DFT results

Q: What does r²SCANh give for Ag16Al15SbTe8S24 (space group P1) (no spin)?
A: The computed E_gap is 2.3 eV.

Task: estimate the r²SCAN result for Ta2Pd3 (space group Pmmm).
Answer: shear modulus 62 GPa and modulus of elasticity in tension 169 GPa

Q: What does r²SCAN give for U6Co (space group I4/mcm)?
A: The volume is 19 Å³/atom.

Task: estimate the r²SCAN result for CaY4N4 (space group P2/m).
Answer: volume 17 Å³/atom

Task: estimate the r²SCAN+rVV10 result for Sc2CuSi (space group P2_1/m).
Answer: crystal density 4.21 g cm⁻³, decomposition energy (negative if stable) 40 meV atom⁻¹, cohesive energy of the solid 4.92 eV per atom and density of states at the Fermi level 0.60 per eV per atom

Task: estimate the r²SCAN result for BaNi2(AsO4)2 (space group R-3).
Answer: crystal density 5.28 g cm⁻³, decomposition energy (negative if stable) -30 meV atom⁻¹ and cohesive energy of the solid 4.81 eV per atom

Q: What does r²SCAN give for the (20-21) surface of β-Nb2N (space group P-31m)?
A: The E_surf is 2.8 J/m2.

Q: What does HSEsol give for CaAl2C2 (space group P-3m1)?
A: The volume is 13 Å³/atom.

Q: What does DD-r²SCANH with spin-orbit coupling give for Zr2TiO6 (space group P42/mnm)?
A: The DD-r²SCANH E_g(min. direct) − E_g(fundamental) is 0.07 eV.

Q: What does r²SCAN give for Mn4Pd9In3 (space group I4/mmm)?
A: The maximum local magnetic moment is 4.25 μB, the μ_0M_s is 0.00 T, the magnitude of the spin polarisation of the Fermi-level density of states is 0.00 % and the energetic preference for ferromagnetism over the lowest-lying alternative ordering is -14.2 meV per magnetic atom.

Q: What does r²SCAN give for the (201) surface of HfNi4Si2 (space group P42/mnm) (no spin)?
A: The E_surf is 2.3 J/m2.

Task: estimate the PBEsol result for CaMnF4 (space group P2_1/c).
Answer: net magnetization 0.0 μB/atom